Simulation summary

Q: What does DD-PBE0 on HSE06 geometries give for F on O's site next to a vacancy of O in monoclinic ZrO2 (space group P21/c) (charge 0, spin 1/2, on the O site with 4 Zr at a mean 2.21 Å and the O site with 3 Zr at a mean 2.09 Å, about C1 symmetry, nucleus: Zr with 7 O at 2.04 to 2.29 Å, 5.81 Å from the atom with the most spin) (remark: hardly checked against measurements for such a metal; the orbital term is left out, and may be large; the isotropic part lacks core polarization)?
A: The axial ⁹¹Zr hyperfine coupling b (A∥ = a + 2b) is 0.48 MHz.